Formula  Space group  System  Functional  Remark  Result
O3 adsorbed on graphite(0001)  -  coverage 0.77 per nm², intact  r2SCAN+rVV10  -  adsorbate binding energy E_b (more negative = stronger binding) -0.43 eV
Al(CH2CHCH2)(C2H5)2* → Al(C2H5)2* + CH2CHCH2* on Al-terminated Ni2Al3(10-11)  -  -  rev-vdW-DF2  this method missed its lab check  activation energy from the adsorbed reactant 0.04 eV; transition-state level on the energy profile, with the gas-phase reactant as zero -2.28 eV
Si2CN4  Aea2  Be on C's site  hybrid DFT (HSE06)  the host's gap may be too narrow  charge-state transition level (4+/3+) referenced to the VBM 0.73 eV; charge-state transition level (4+/3+) under the CBM 5.05 eV; charge-state transition level (0/-) referenced to the VBM 2.14 eV; charge-state transition level (0/-) under the CBM 3.64 eV; charge-state transition level (-/2-) referenced to the VBM 2.94 eV; charge-state transition level (-/2-) under the CBM 2.84 eV
H/Si(110) at a coverage of one H on every top-layer Si atom  -  etch step Br2(g) → Br (held as an anion, near the surface but with no covalent bond to it) + Br (on the site's own Si and its neighbour Si), with the surface's Si-Si (the named bond) parted (the first reaction of Br2 near the Si-Si chain bond of (*Si)(*SiH)SiBr2; once the site has reacted with 1 HBr), cell area 1.25 nm²  RPBE//r2SCAN+rVV10  r2SCAN+rVV10 missed its lab check on barriers; another bond may react more easily  activation barrier relative to the adsorbed reactants 0.72 eV; transition state energy E_TS referenced to the free reactants 0.78 eV; reverse barrier -0.02 eV; largest energy rise from any state to a later one on the reaction profile (overall barrier) 0.80 eV
C2H2 adsorbed on the Co/Si-terminated CoSi2(110) surface  -  -  detailed balance with unit sticking on optB88-vdW//rev-vdW-DF2  the same calculation in rev-vdW-DF2 missed its lab check on binding energies  log10(k_des/s⁻¹) at 200 °C -9.1; log10(k_des/s⁻¹) at 300 °C -4.5; log10(k_des/s⁻¹) at 400 °C -1.3
wurtzite AlN  P63mc, hexagonal  pair made of substitutional silicon on the aluminum site and an aluminum monovacancy, charge -1, spin 1/2, about C1 symmetry, nucleus: N with 4 Al at 1.89 to 1.90 Å, 2.9 Å from the atom with the most spin  r2SCAN on HSE06 geometries  in a test radical the isotropic part was over 25% off the all-electron value  isotropic part of the nitrogen-14 hyperfine tensor 4.83 MHz; ¹⁴N anisotropic hyperfine constant b (A∥ = a + 2b) 2.05 MHz
amorphous Al2O3 with 7.2 OH per nm²  -  surface O atom (bonded to H and Al, and to Hf of the adsorbate; level with the adsorbate-free surface's top heavy atom) beside intact adsorbed Hf(OiPr)4, coverage 0.45 per nm²  HSE06 ΔSCF on r2SCAN+rVV10 geometries  its lab check passed, but had no case like this; one small patch, and a learned potential made the glass; the surface is metastable, as it has a lower form  binding energy E_b of the oxygen 1s level with respect to the vacuum level of the surface without adsorbates (calibrated to one measured line) 537.07 eV; binding energy offset of the oxygen 1s photoemission peak from the substrate's own peak 1.08 eV
clean (111) surface of aluminum  -  Xe atom (no bond to the surface) of reacted XeF2 (split into Xe (with no bond to the surface) and 2 × F (on Al)), surface coverage 0.91 nm⁻²  RPBE ΔSCF on r2SCAN+rVV10 geometries  its lab check passed, but had no case like this; other products may be lower  binding energy of the Xe 3d5/2 photoemission line (zero at the Fermi level, calibrated using one measured line) 670.31 eV
α-cristobalite SiO2(101) with 4.9 NH2 per nm²  -  reaction N-H* + SiH2(NEt2)2 → N-SiH2(NEt2)* + HNEt2 (first ligand exchange), 1.63 nm² cell  transition-state theory on r2SCAN+rVV10  this method missed its lab check on barriers; the surface is metastable, as it has a lower form  log10(k_f/s⁻¹) at 100 °C starting from the adsorbed pre-reaction complex -6.2; log10(k_f/s⁻¹) at 200 °C starting from the adsorbed pre-reaction complex -2.3; log10(k_f/s⁻¹) at 300 °C starting from the adsorbed pre-reaction complex 0.3; log10(k_f/s⁻¹) at 400 °C starting from the adsorbed pre-reaction complex 2.0
SiH4 adsorbed on Ru(0001) already carrying 5.9 Cl adatoms per square nanometre  -  supercell area of 1.02 nm²  optB88-vdW//rev-vdW-DF2  the same calculation in rev-vdW-DF2 missed its lab check on clean surfaces; a pose with a barely broken bond is lower; an adsorbed state may be short-lived; only a state on top of the layer, and a chemisorbed one may have been missed; it may split as it lands  adsorption energy ΔE_ads (exothermic negative) -0.29 eV
cyclic adsorbate cyclo[C(CHCH2)CH(O)CHCHCH] on a Rh(100) slab  -  -  rev-vdW-DF2  -  q_Bader(ads) -0.60 e; adsorption-induced work function shift Δφ for a surface area of 1.16 nm² per adsorbate -0.75 eV; highest harmonic wavenumber of the adsorbate 3073 cm⁻¹
acid dissociation [Ba(C6H5O2)(H2O)8]⁺ ⇌ [Ba(C6H4O2)(H2O)6] + 2 H2O + H⁺ in water  -  ligand, in any protonation state: catecholate  LC-ωPBE-D3(BJ)/SMD//B3LYP-D4 with no outer waters and a literature proton hydration energy  the same calculation in ωB97M-V/SMD missed its lab check; the method's mean absolute error on like measurements is 4.1 log units  dissociation constant (pKa, 25 °C) 11.7
amorphous Ga2O3  -  H atom (of a hydroxyl; nearest O at 1.000 and 1.53 Å; its O has Ga at 1.90 Å (which has 5 O), Ga at 2.04 Å (6 O)) at interstitial H (charge -1; as a hydroxyl; nearest metals Ga at 2.4 Å, Ga at 2.4 Å, Ga at 2.6 Å, Ga at 2.6 Å and Ga at 2.6 Å)  HSE06 on r2SCAN geometries  such values missed their lab check, which had only other elements; a learned potential made the glass; metals trap two of the electrons; includes a lasting rearrangement of the glass  ²H quadrupole coupling constant C_Q 0.181 MHz; quadrupolar asymmetry parameter η_Q 0.03
a-In-Ga-O (cation ratio In:Ga = 1:2)  -  O atom (neighbours Ga at 1.84 Å (which has 4 O), Ga at 1.92 Å (3 O), In at 2.11 Å (5 O); 2.52 Å from the defect) at an O vacancy holding one H (charge -1; as H on metal; the missing O was bonded to 1 In and 2 Ga; nearest metals Ga at 1.8 Å, In at 2.1 Å, Ga at 2.4 Å, In at 3.0 Å and Ga at 3.6 Å)  DFT (r2SCAN)  such values missed their lab check; a learned potential made the glass; it may ionize in a larger cell; metals trap two of the electrons, and in HSE06 such forms are almost never as stable as charge +1  ¹⁷O quadrupolar coupling constant C_Q 4.16 MHz; quadrupolar asymmetry parameter η_Q 0.07
Ni3Si  Pm-3m  Ru migration by the vacancy mechanism, on Ni's site, paired with a vacancy of Ni  PBEsol on r2SCAN geometries  the same calculation in r2SCAN missed its lab check; an upper bound  activation energy of diffusion at a fixed vacancy concentration 1.12 eV
TiAlN2  I41/amd  Ar trapped at a vacancy of Ti  DFT (r2SCAN)  not checked against measurements; the small cell strains the interstitial, raising its energy; the lone vacancy reconstructs, with one Al atom moved from its own site to a site of Ti  log10 of the vacancy concentration per host atom required to trap 50% of the Ar at 100 °C -73.4; log10 of the vacancy concentration per host atom required to trap 50% of the Ar at 400 °C -40.7; log10 of the vacancy concentration per host atom required to trap 50% of the Ar at 800 °C -25.5